Computed values

- HgZn2Te3 (space group P3m1, no. 156): PBE+D4 calculated smallest direct gap 0.290 eV
- KZnCO3F (space group P-6m2, no. 187): GW (G₀W₀@PBE) calculated smallest direct gap 3.614 eV